Computed values

a-InGaO (In:Ga = 1:5), Ga atom (bonded to 4 O and 1 H; to 5 O without the defect; 1.90 Å from the defect) at an O vacancy holding two H (charge 0; as two H on metals; the missing O was bonded to 3 Ga; nearest metals Ga at 2.0 Å, Ga at 2.1 Å, Ga at 2.5 Å, Ga at 3.4 Å and In at 3.5 Å) | r²SCAN (remark: not checked against measurements; a learned potential made the glass; with the core hole its sign may differ) | initial-state Ga 1s core-level shift (CLS) from the mean Ga binding energy in the defect-free film: 0.60 eV | Ga 1s binding energy shift in the initial-state approximation, relative to the same atom without the defect: 0.30 eV
amorphous indium gallium zinc oxide with an atomic ratio of In:Ga:Zn = 1:3:6, O atom (bonded to 1 Ga and 2 Zn; 3.12 Å from the defect) (the higher in shift of 2 such) at interstitial H (charge -1; as H on metal; nearest metals Zn at 1.7 Å, Zn at 1.7 Å, Zn at 3.1 Å, Zn at 3.1 Å and Zn at 3.3 Å) | r²SCAN (remark: not checked against measurements; a learned potential made the glass; usually not the lowest form at this charge; without the cell's charged background, about 0.2 eV higher per unit of positive charge; with the core hole its sign may differ) | initial-state O 1s core-level shift (CLS) from the mean O binding energy in the defect-free film: -0.01 eV | O 1s binding energy shift in the initial-state approximation, relative to the same atom without the defect: -0.18 eV
amorphous InGaZnO4 with a surface OH density of 6.9 nm⁻², band of the antisymmetric Sn-C stretch of CH3 bonded to Sn (2 modes per cell) at the reacting site before the step O-SnMe3* + H2O → O-SnMe2(OH)* + CH4 (earlier: SnMe4 binds at O-H and loses Me as CH4), cell area 1.2 nm² | GGA-PBEsol (remark: not checked against measurements; one small patch, and a learned potential made the glass) | IR intensity per cell from the dynamic dipole normal to the surface: 1.3 km/mol
diffusion of the interstitial H along the coincidence interface of NiAl(110) with two sheets of graphene, matched at 9:20 surface cells, rotated by 30°, graphene strained by 0.8% and -1.2% | r2SCAN+rVV10 (remark: the same calculation in r2SCAN missed its lab check; an idealized interface) | migration activation energy Ea,m parallel to [001]: 0.28 eV | migration activation energy Ea,m parallel to [1-10]: 0.87 eV | migration barrier along the easiest direction, referenced to bulk: -0.29 eV | migration barrier in the easiest direction minus the bulk's, plus the segregation energy: -1.50 eV
(111) face of silicon with one hydrogen atom chemisorbed on each outermost atom, band of the rock of CH3 bonded to Si (the higher in wavenumber of 2 such; 3 modes per cell) at the reacting site after the step Si-H* + SiMe3(NMe2) → Si-SiMe3* + HNMe2, cell area 1.2 nm² | r2SCAN+rVV10 (remark: not checked against measurements; the product may have lower forms) | IR intensity per cell from the dynamic dipole normal to the surface: 72 km/mol
alpha-quartz SiO2 (P3221), C on Si's site next to S on O's site, charge -1, spin 1/2, about C1 symmetry, nucleus: O with 1 C at 1.36 Å and 1 Si at 1.62 Å, 1.36 Å from the atom with the most spin | PBEsol on HSE06 geometries (remark: a lower, rearranged state exists) | ¹⁷O isotropic hyperfine coupling constant: -9.07 MHz | uniaxial hyperfine constant b of the oxygen-17 nucleus (A∥ = a + 2b): -18.1 MHz | ¹⁷O NQCC: -8.92 MHz | N↑ − N↓ in the atom's Voronoi cell: 0.102 electrons
bond scission N2H4(a) → NH2NH(a) + H(a) on Ru(10-15) with an ethylbenzene adlayer of 1.8 molecules/nm², 1.69 nm² cell, PhEt: ethylbenzene | harmonic transition-state theory on r2SCAN+rVV10//rev-vdW-DF2 (remark: the same calculation in rev-vdW-DF2 missed its lab check on clean surfaces' barriers; any barrier to entering the layer is left out) | common logarithm of the reaction probability per surface collision from the gas phase at 300 °C, layer blocking not included: 0.0
Al(CH3)_ads + H_ads → Al_ads + CH4_ads on the (111) surface of platinum | RPBE//rev-vdW-DF2 | Ea relative to separately adsorbed reactants: 1.58 eV